Calculations on the HO–Si–NH–Si(NH)–F surface dimer under −1% strain with VASP (PBE, half hole) yield an O 1s CLS of -0.08 eV, a N 1s CLS of -0.62 eV, a left-atom Si 2p BE shift of 1.52 eV and a Si 2p binding energy shift of the right atom of 1.92 eV.